DFT results

crystal; symmetry; method; result
monoclinic Y₄CoRh; C2/c, no. 15; r2SCAN; formation enthalpy -0.32 eV/atom
orthorhombic Ca₂CoRh₂Ir₂B₄; Fmmm, no. 69; r2SCAN; "DOS at the Fermi level (SOC included) 0.35 per eV per atom; atomisation energy per atom including spin-orbit effects 5.79 eV/atom"
Ca2MgPtAl3Ge2; Amm2; r2SCAN; "modulus of rigidity (G) 57.0 GPa; Young's modulus 138 GPa; Poisson ratio 0.21; density ρ 5.04 g/cm³; bulk modulus 79.5 GPa; universal anisotropic index 0.17"
monoclinic Au₂GeP₂; C2/m, no. 12; r2SCAN; "Au 5d electron count per atom (filled states) 9.6; centroid of the occupied Au 5d PDOS (EF = 0) -4.46 eV; Ge 4s electron count per atom (filled states) 1.5; centroid of the occupied Ge 4s PDOS (EF = 0) -8.54 eV; Ge 4p electron count per atom (filled states) 2.6; centroid of the occupied Ge 4p PDOS (EF = 0) -3.97 eV"
monoclinic Ca₈Au₂N₃; C2/m, no. 12; r2SCAN; Fermi-level density of states 0.29 per eV per atom
monoclinic GaSn₅Te₆; C2/m, no. 12; r2SCAN+rVV10; DOS at the Fermi level (SOC included) 0.32 per eV per atom
hexagonal Y₃PdCd₃Ge₂; P6̄2m, no. 189; r2SCAN; average interband ε₂ between 800 and 2500 nm 25
LaCu3Rh4O12; Im-3; r2SCAN+U; "asymmetry parameter of the electric field gradient at Rh 0.00; principal EFG component Vzz at the O site 8.72 ×10²¹ V/m²; asymmetry parameter of the electric field gradient at O 0.85; absolute value of the nuclear quadrupole coupling constant of oxygen 5.40 MHz; highest zero-field quadrupole resonance frequency of the O nuclei 1.46 MHz"